## SrPt2As2 in I4/mmm
r2SCAN+rVV10 results
formation energy: -0.7 eV/atom

## CsInO (cesium indium oxide) in R3m, no. 160
r2SCAN+rVV10 results
formation energy: -1.1 eV/atom

## Ca$_{2}$PdTiO$_{6}$ (calcium palladium titanium oxide) in P2$_{1}$/c, no. 14
DFT-r2SCAN results
formation energy: -2.5 eV/atom

## AuI$_{2}$Br in P$\bar{4}$2$_{1}$m, no. 113, non-spin-polarized
r2SCAN+rVV10 results
formation energy: -0.1 eV/atom

## intermetallic LaMgZn$_{2}$ in P4/mmm, no. 123
DFT-r2SCAN results
formation energy: -0.2 eV/atom

## Na$_{3}$In$_{4}$Te$_{8}$ (sodium indium telluride) in P422, no. 89
r2SCAN+rVV10 results
formation energy: -0.6 eV/atom

## Ga(NH2)I2 in P212121
DFT-r2SCAN results
formation energy: -0.6 eV/atom

## PbZrS$_{3}$ (lead zirconium sulfide) in Pnma, no. 62
DFT-PBEsol results
formation energy: -1.2 eV/atom

## BeP in I4/mmm
DFT-r2SCAN results
formation energy: -0.3 eV/atom

## ZrVO$_{7}$P in R$\bar{3}$, no. 148
DFT-r2SCAN results
formation energy: -2.9 eV/atom

## TlCs$_{3}$As$_{4}$F$_{16}$ in P1, no. 1
DFT-r2SCAN results
formation energy: -2.5 eV/atom

## intermetallic ScInPb$_{2}$ in P4/mmm, no. 123
r2SCAN+rVV10 results
formation energy: -0.2 eV/atom

## Hf$_{2}$TiN (hafnium titanium nitride) in Amm2, no. 38
DFT-r2SCAN results
formation energy: -1.1 eV/atom

## intermetallic LiPdCuBe in P4/nmm, no. 129
DFT-PBEsol results
formation energy: -0.3 eV/atom

## Zn2(TeO3)Cl2 in P21/c
r2SCAN+D4 results
formation energy: -1.4 eV/atom

## NaBF4 in I-42m
DFT-r2SCAN results
formation energy: -3.2 eV/atom
experiment: NaBF4 (Cmcm): formation enthalpy = -1774 kJ/mol (single crystal, 298 K)

## BaSiH2 in Pnma
DFT-r2SCAN results
formation energy: -0.4 eV/atom

## NaInSnTe$_{4}$ (sodium indium tin telluride) in I$\bar{4}$, no. 82
r2SCAN+rVV10 results
formation energy: -0.5 eV/atom

## Li$_{4}$MoO$_{5}$ (lithium molybdenum oxide) in I4, no. 79
DFT-r2SCAN results
formation energy: -2.3 eV/atom

## Sn$_{2}$TeBr$_{2}$ in R$\bar{3}$m, no. 166
rev-vdW-DF2 results
formation energy: -0.6 eV/atom

## intermetallic BaAuPb$_{3}$ in Cmmm, no. 65
DFT-r2SCAN results
formation energy: -0.4 eV/atom

## MgTi2CdC in P3m1
DFT-PBEsol results
formation energy: -0.5 eV/atom

## NbI$_{2}$Cl$_{3}$ in P2$_{1}$, no. 4
r2SCAN+rVV10 results
formation energy: -1.1 eV/atom

## RbSnF3 in Pmmn
r2SCAN+rVV10 results
formation energy: -2.7 eV/atom

## NaSnP in R3m
r2SCAN+rVV10 results
formation energy: -0.4 eV/atom

## intermetallic Na$_{2}$AgSn in R3m, no. 160
DFT-r2SCAN results
formation energy: -0.2 eV/atom

## CuS in R-3m
DFT-PBEsol results
formation energy: -0.2 eV/atom
experiment: CuS (covellite, P63/mmc): formation enthalpy = -53.1 kJ/mol (298.15 K)

## Hg$_{2}$TaVS$_{4}$ (mercury tantalum vanadium sulfide) in R3m, no. 160
DFT-PBEsol results
formation energy: -0.8 eV/atom

## RbHgScSe$_{3}$ (rubidium mercury scandium selenide) in C2/m, no. 12
r2SCAN+rVV10 results
formation energy: -1.2 eV/atom

## Heusler alloy TiRu$_{2}$Ge
DFT-PBE results
formation energy: -0.7 eV/atom

## CaAl2Si2-type Cd$_{2}$BaAs$_{2}$
r2SCAN+rVV10 results
formation energy: -0.8 eV/atom

## RaHfS$_{3}$ (radium hafnium sulfide) in I4/mcm, no. 140
r2SCAN+rVV10 results
formation energy: -2.1 eV/atom